When Ca3MgZn3 (C2/m) is calculated with r²SCAN, the unscreened plasma energy of the conduction electrons is 4.06 eV, the unscreened plasma energy (minimum over polarisation directions) is 3.38 eV, the lowest plasmon excitation energy is 10.71 eV, the negative of the ratio of the real to the imaginary part of the permittivity at 633 nm is 1.7, the solar absorptance at zero transmittance is 22 % and the T_vis of a 10 nm film is 46 %.
We ran r²SCAN on hexagonal Sc5Rh3 (P63/mcm) and found that its ρλ product along the least favorable axis is 25.3 ×10⁻¹⁶ Ω m².
When tetragonal Ba5Ag (P4/mmm) is calculated with r²SCAN, the density is 4.01 g/cm³.
When hexagonal Ca6PdSb2 (P-62m) is calculated with r2SCAN+rVV10, the formation energy from the elements is -0.84 eV per atom.
When Lu2CI2 (R-3m) is calculated with r2SCAN shifted to the HSE06 gap with spin–orbit coupling, the refractive index at 589 nm (E ⊥ c) is 3.13 and the refractive index for 589 nm light polarised parallel to the c-axis is 2.96.
When monoclinic Hf4Mo2C3As3 (C2/c) is calculated with r²SCAN, the ρλ product along the least favorable axis is 34.9 ×10⁻¹⁶ Ω m².
We ran r²SCAN on tetragonal Ca3Ga2O6 (I4/mmm) and found that its n(Ga 4s) per atom summed over filled states is 0.5, its gallium 4s band centre (filled states only, valence band top at zero) is -6.35 eV, its n(Ga 4p) per atom summed over filled states is 0.8, its gallium 4p band centre (filled states only, valence band top at zero) is -3.92 eV, its n(O 2p) per atom summed over filled states is 5.2 and its oxygen 2p band centre (filled states only, valence band top at zero) is -2.33 eV.
We ran r²SCAN on orthorhombic NbRh3Sn2 (Imma) and found that its lightness in the CIE L*a*b* color space is 78, its colour parameter a* is 1, its b* value is 0.00 and its chroma C* is 1.
When cubic La5Ru3Zn2 (I213) is calculated with r²SCAN, the plasma frequency is 1.36 eV, the root-mean-square Fermi velocity is 2.00 ×10⁵ m/s and the ρ0 × λ is 58.0 ×10⁻¹⁶ Ω m².
We ran r²SCAN on hexagonal AlHf4N2S (P-6m2) and found that its bulk modulus is 177 GPa.
We ran r²SCAN on hexagonal Ba3LaIr2O9 (P63/mmc) and found that its magnetization is 0.049 T and its Fermi-level spin polarization is -70 %.
We ran r²SCAN on rhombohedral MgAu6Zn12 (R-3) and found that its lightness in the CIE L*a*b* color space is 88, its colour parameter a* is 0.00, its b* value is 0.00 and its chroma C* is 0.00.
When tetragonal LaRhAuSi2 (I-4m2) is calculated with r²SCAN, the first-neighbor distance r(Si–Si) is 2.43 Å, the first-neighbor distance r(Au–Si) is 2.51 Å, the first-neighbor distance r(Rh–Si) is 2.51 Å and the first-neighbor distance r(La–Si) is 3.26 Å.
When tetragonal MnCo3 (I4/mmm) is calculated with r²SCAN, the G-modulus is 104 GPa, the Young modulus is 262 GPa, the Poisson's ratio σ is 0.26, the density is 8.36 g/cm³, the hydrostatic bulk modulus is 185 GPa and the universal anisotropy index A^U is 0.74.
When NaPuSn2Cl8 (P-1) is calculated with r2SCAN+rVV10 shifted to the HSE06 gap, the absorption threshold for vertical transitions at α = 1 μm⁻¹ is 4.45 eV, the theoretical onset energy in excess of the band gap Eg is 1.15 eV, the absorption threshold for vertical transitions at α = 10 μm⁻¹ is 5.90 eV, the direct absorption coefficient at 589 nm is 0.00 per μm and the η_max of an ideal 0.5 μm thick solar cell (direct transitions only) is 0.5 %.
We ran r²SCAN on cubic Rb2PbHgF6 (Fm-3m) and found that its cell volume per atom is 20.3 Å3/atom.
We ran r2SCAN+rVV10 shifted to the HSE06 gap on C15H8OCl4 (P1) and found that its index of refraction at 13° to the a-axis for a wavelength of 589 nm is 1.68, its index of refraction at 42° to the b-axis for a wavelength of 589 nm is 2.00 and its refractive index (589 nm, 33° from c) is 2.49.
When rhombohedral CaMg2Cu2Ge2 (R-3m) is calculated with r²SCAN, the cell volume per atom is 18.5 Å3/atom.
We ran r²SCAN on orthorhombic CaMn2Al10 (Cmcm) and found that its maximum spin moment within an atomic sphere is 2.59 μB and its altermagnetic stabilisation energy, min E_other − min EAM is -66 meV per magnetic atom.
When tetragonal Sr2Ir3PtAs4 (P-4m2) is calculated with r²SCAN, the magnetic moment per atom is 0.00 μB/atom.
We ran r2SCAN+rVV10 on orthorhombic Cs2MoS4 (caesium tetrathiomolybdate) (Pnma) and found that its B/G is 1.86, its longitudinal sound velocity is 2.87 km/s, its shear sound velocity is 1.61 km/s, its average sound velocity is 1.79 km/s, its θD is 167 K and its minimal lattice thermal conductivity (k_min) is 0.33 W/m-K.
We ran r2SCAN+rVV10 on rhombohedral Ac2Rh (R-3m) and found that its lightness in the CIE L*a*b* color space is 75, its colour parameter a* is 6, its b* value is -3 and its chroma C* is 7.
When monoclinic SrSn5Br12 (C2/m) is calculated with r2SCAN+rVV10, the mean net atomic charge of Sr from Bader analysis is 1.58 e, the mean net atomic charge of Sn from Bader analysis is 1.19 e and the mean net atomic charge of Br from Bader analysis is -0.63 e.
We ran r2SCAN+U+rVV10 on orthorhombic ordered TiI0.5BrCl0.5 (Pmn21) and found that its modulus of the Ti atomic spin moment with SO coupling is 1.56 μB.